formula & symmetry & functional & calculated widest band gap in the vicinity of the Fermi level [eV] & calculated energy gap between occupied and unoccupied states [eV] \\
\hline
monoclinic ZnMg₂O₃ & P2₁/m & revTPSS & 3.107 & 3.107 \\